Calculated properties

compound & theory & remark & adatom–Si bond length (shortest) at the most stable site [Å] & Δz from the clean surface's topmost atom, at the most stable binding site [Å] & atoms-in-molecules (AIM) charge at the lowest-energy site [e] & absolute Hirshfeld spin moment of the adatom at its most stable site [Bohr magnetons] \\
\hline
one adsorbed cobalt atom on a dimerized Si(100)-(2×1) surface whose dimer atoms each carry a single chlorine atom & r²SCAN+rVV10 & it lies within the top layers, so is no ordinary adatom; functionals disagree on its spin & 2.23 & -2.15 & -0.31 & 0.94 \\